Simulation summary

When BiMnFr [No. 129] is calculated with GGA-PBEsol, the cell volume per atom is 35.0 Å³ per atom.
When AgMo$_4$ [No. 87] is calculated with r²SCAN, the single-crystal elastic constant C33 is 340.7 GPa, the single-crystal elastic constant C44 is 71.73 GPa, the Poisson's ratio (Hill) is 0.376, the isotropic aggregate V$_P$ is 5.460 km s⁻¹, the shear sound speed (polycrystalline) is 2.433 km s⁻¹ and the θ$_D$ from elastic constants is 324.6 K.